First-principles data

When the band of the Si-O stretch of O bonded to Hf and Si (mixed with the Si-O stretch of OH bonded to Si; the higher in wavenumber of 2 such; one mode per cell) at the reacting site after the step O-H* + O-Hf(C5H5)(NMe2)2* → (O)2Hf(C5H5)(NMe2)* + HNMe2 (earlier: HfCp(NMe2)3 binds at O-H and loses NMe2 as HNMe2) on amorphous SiO2 slab bearing 4.1 OH per square nanometer of surface (cell area 1.5 nm²) is calculated with rev-vdW-DF2 (remark: such values missed their lab check in r2SCAN+rVV10; one small patch, and a learned potential made the glass; the product may have lower forms), the vibrational frequency in the harmonic approximation is 987 cm-1.